DFT results

* rhombohedral Co$_{3}$Cu$_{3}$Al$_{2}$ in R$\bar{3}$m, rhombohedral: PBEsol net magnetization 0.4 Bohr magnetons per atom